Calculated properties

gaseous HfCl4(thf), name: tetrachloro(tetrahydrofuran)hafnium
functional: ωB97M-V//ωB97X-D3(BJ)
Cl 3p share of the orbital emptied by vertical ionization: 98 %
root-mean-square radius of the orbital emptied by vertical ionization: 2.2 Å

gas-phase dissociation Zr(MeCp)Me → ZrMe + MeCp
functional: ωB97M-V//ωB97X-D3(BJ)
remark: not checked against measurements; a ground state's spin is unsure
bond dissociation energy at 0 K: 4.43 eV

the aqueous cleavage of the Si-F bond of SiH2(SiH3)-F (a cluster model of silicon after a halogen's etch) by water (helped by HF), 3 further explicit waters, etchant at 1 mol/L, associative path
functional: r2SCAN-D4/SMD//B3LYP-D4
remark: this method missed its lab check; no saddle was found, so a constrained structure stands in for it
Gibbs energy of the first transition state relative to the separated reactants (Si-O forms, 25 °C): 38.9 kJ/mol

the gas-phase dissociation As(O)H → AsH + O
functional: CCSD(T)//ωB97X-D3(BJ)
remark: not checked against measurements
bond dissociation energy at 0 K: 4.65 eV